Y-for-Hf substitution in a monoclinic HfO2(010) stack with TiN(001) electrodes on both sides and 7.5 extra O per nm², in monoclinic HfO2, 3.1 Å from the outermost electrode layer at interface 1, site with 7 O nearest neighbours, areal density 9.4×10¹³ cm⁻²
functional: PBEsol
remark: one site in one model
number of Bader electrons that the electrode gains from the defect: -0.29
Bader charge of the Y atom: 2.15 e